Cd3Hg3S4Se2 in P3m1, neutral Se vacancy (next to 4 Hg), 36-atom cell / DFT-PBEsol / calculated E_LUMO − E_HOMO 0.464 eV
rhombohedral Hf2InC (hafnium indium carbide) in R3m, (11-20) face, 8.2 Å film / r2SCAN+SOC / average DOS within approximately ±0.2 eV of the Fermi level 0.610 states/eV per atom